Simulation summary

Within r²SCAN+rVV10, Sc2OsPt [Fm-3m, cubic] is found to have a net spin moment of 0.00 μB/atom.

ordered W0.875Mo0.125Se2 [P-6m2, hexagonal] was studied in r²SCAN+D4, where its volume equals 20.9 Å3/atom.